First-principles data

Task: estimate the r²SCAN result for MgHfNi4 [F-43m].
Answer: volume per atom 13 A^3/atom

Task: estimate the r²SCAN result for LuMg<sub>3</sub>Rh<sub>4</sub> [R-3m, no. 166].
Answer: volume per atom 16 A^3/atom

Task: estimate the r²SCAN result for BaGaGe [P-6m2].
Answer: volume per atom 28 A^3/atom

Task: estimate the r²SCAN result for YScAu2Si2 [P3m1].
Answer: volume per atom 19 A^3/atom

Q: What does r²SCAN give for BaSr8 [C2/m]?
A: The volume per atom is 57 A^3/atom.

Q: What does r²SCAN give for Pt<sub>2</sub>AuAl<sub>4</sub> [C2/m, no. 12]?
A: The volume per atom is 17 A^3/atom.

Task: estimate the r²SCAN result for MgIr<sub>2</sub>Ga<sub>2</sub> [P4/mbm, no. 127].
Answer: volume per atom 15 A^3/atom

Task: estimate the r²SCAN result for Mg<sub>2</sub>CoB<sub>6</sub> [Pbam, no. 55].
Answer: volume per atom 9 A^3/atom